crystal, symmetry, system, theory, remark, calculated band gap [eV], lab value
NaPb2Mn2V3O12, #15, -, r²SCAN+U, -, 1.96, -
ordered Ga0.5Al0.5I2, #52, -, hybrid DFT (HSE06), -, 3.88, -
ordered Ga0.75Al0.25, #8, -, DFT (r2SCAN), -, 0.00, -
Cs3Bi2Sb5, P41, -, hybrid DFT (HSE06), -, 1.46, -
SrSn2As2, #166, -, hybrid DFT (HSE06), -, 0.00, -
Cs3AsTe3, #198, -, hybrid DFT (HSE06), -, 2.23, -
PtHfO4, P2/c, -, hybrid DFT (HSE06), -, 2.72, -
WRe6Pt, #187, -, DFT (r2SCAN), -, 0.00, -
SiO2, P6/mcc, -, hybrid DFT (HSE06), -, 7.31, "SiO2 (amorphous, fused silica): band gap = 9.0 eV (298 K)"
ordered AgInTe0.5S1.5, #5, -, hybrid DFT (HSE06), -, 1.32, -
Pt7I8Br6, #58, -, hybrid DFT (HSE06), -, 2.16, -
RbGaO2, Pbca, -, hybrid DFT (HSE06), -, 4.93, -
TlLaS2, R-3m, start: r²SCAN, GW (G0W0@r²SCAN), -, 2.94, -
ZnBe3Se4, #215, -, DD-r²SCANH with spin-orbit coupling, -, 3.95, -
SrZn2Ga2N4, #83, -, hybrid DFT (HSE06), -, 2.30, -
Cs2CdSnTe4, #121, -, hybrid DFT (HSE06), -, 1.60, -
ZnAl2Te4, #82, -, hybrid DFT (HSE06), -, 2.53, -
MgHf5N6, #12, -, DFT (r2SCAN), -, 0.00, -
CsSnSb, #186, -, hybrid DFT (HSE06), -, 0.61, -
ScSbS3, #11, -, hybrid DFT (HSE06), -, 1.41, -
RbK2TbV2O8, P-3m1, -, r²SCAN+rVV10, 4f levels left out, 3.79, -
MoReB4, #187, -, DFT (r2SCAN), -, 0.00, -
Sn2GeTe3, #156, -, hybrid DFT (HSE06), -, 0.57, -
Cs4Hg3ZnIn2Al2Te12, C2/c, -, hybrid DFT (HSE06), -, 1.90, -
LiBaN2, #38, -, DFT (r2SCAN), -, 0.05, -
Be4Sb2SiTe3, #119, -, hybrid DFT (HSE06), -, 1.63, -
YTe2, #164, -, r²SCAN+D4, -, 0.00, -
Hf3SiO8, #121, -, hybrid DFT (HSE06), -, 6.32, -
Be2Si2C3, #119, -, r²SCAN+rVV10, -, 0.99, -
TlGdTi2O6, #31, -, hybrid DFT (HSE06), -, 1.18, -
Tl2SiTe3, #2, -, hybrid DFT (HSE06), -, 1.18, -
SrI2·6H2O, #150, -, hybrid DFT (HSE06), -, 4.49, -